Simulation summary

[r2SCAN+rVV10] amorphous SiO2 with 4.1 OH per nm², band of the rock of CH3 bonded to Si (the highest in wavenumber of 3 such; 2 modes per cell) at the reacting site after the step O-H* + SiMe3(NMe2) → O-SiMe2(NMe2)* + CH4, 1.5 nm² cell (remark: such values missed their lab check in r2SCAN+rVV10; one small patch, and a learned potential made the glass; noisy force constants; the product may have lower forms): intensity-weighted mean harmonic frequency = 845 cm⁻¹, harmonic wavenumber ν̃ of the deuterated analogue (D instead of H) = 732 cm⁻¹